Ca1 Ga4 Sr2 (Immm) was studied in r²SCAN, where its electric field gradient V$_{zz}$ at Sr equals 0.23 ×10²¹ V/m², its Sr quadrupolar asymmetry parameter η$_{Q}$ equals 0.77, its magnitude of the Sr quadrupole coupling constant equals 1.67 MHz, its Sr NQR frequency ν$_{NQR}$ (highest line) equals 0.264 MHz, its electric field gradient V$_{zz}$ at Ca equals -0.35 ×10²¹ V/m² and its Ca quadrupolar asymmetry parameter η$_{Q}$ equals 0.79.

Within r²SCAN, Ge4 Pd4 Sc2 Zr1 (Immm) is found to have an average Bader volume of Sc of 11.1 Å³, an average Bader volume of Zr of 16.1 Å³, an average Bader volume of Pd of 18.6 Å³ and an average Bader volume of Ge of 18.6 Å³.

Rb2LiCuH4 (Fddd) was studied in HSE06, where its theoretical E$_{g}$^dir equals 3.18 eV and its theoretical band gap in the presence of spin-orbit coupling equals 3.17 eV.

Within r²SCAN+rVV10, Au1 Cl2 K1 (R$\bar{3}$m) is found to have a conduction-band effective mass of 0.69 m₀.

Hf3 N1 Ti1 (C2/m) was studied in r²SCAN, where its ε″ (interband, 3 eV) equals 13 and its ε″ (interband, 5 eV) equals 7.5.

Within HSE06, Cr2 O9 P2 Zn1 (Pnma) is found to have a magnitude of the largest Cr magnetic moment within atomic spheres of 2.47 Bohr magnetons.

BaHoAgSe2S (Cmcm) was studied in HSE06 (remark: 4f levels left out), where its theoretical E$_{g}$^dir equals 2.57 eV.

Ga3 Rh2 Sr1 (P6/mmm) was studied in r²SCAN, where its volume-normalised absorption cross-section of a small spherical particle in water over 400–700 nm equals 20 μm²/μm³ and its volume-normalised absorption cross-section of a small spherical particle in water over 700–1350 nm equals 9.1 μm²/μm³.